DFT results

baddeleyite-type hafnium oxide, complex formed by Hf-site Zr and Hf-site Ta, charge 0, spin 1/2, about C1 symmetry, nucleus: Hf with 7 O at 2.04 to 2.25 Å, 3.44 Å from the atom with the most spin by DD-PBE0 on HSE06 geometries -> net spin within the atom's Voronoi cell 0.007 electrons